formula & space group & theory & result & lab value \\
\hline
Ba$_3$Cu$_2$Ga & Cmcm, #63 & r2SCAN & density 4.47 g/cm³; energy above competing phases 19 meV/atom; cohesive energy 2.96 eV/atom; states at Fermi level 0.65 per eV per atom & - \\
Mn3AlC & Pm-3m & PBEsol & density 6.38 g/cm³; energy above competing phases -8 meV/atom; states at Fermi level 0.67 per eV per atom & - \\
CaNiO$_2$ & C2/c, #15 & r2SCAN+U & density 4.84 g/cm³; energy above competing phases 62 meV/atom & - \\
MgSb2O6 & Pbcn & r2SCAN+rVV10 & density 6.13 g/cm³; cohesive energy 4.73 eV/atom & MgSb2O6 (byströmite, P42/mnm): density 5.99 g/cm³ (calculated from X-ray cell) \\